According to r2SCAN+rVV10, Sr3GeSe4 (space group Pmm2, No. 25) has an energy separation ΔE to the next valence band of 0.84 eV.